Calculated properties

Zr6NbAu (I4/mmm, no. 139)
functional: r2SCAN
volume-specific absorption cross-section σ_abs/V of a small sphere in H₂O (400–700 nm): 14 μm²/μm³
volume-specific absorption cross-section σ_abs/V of a small sphere in H₂O (700–1350 nm): 4.1 μm²/μm³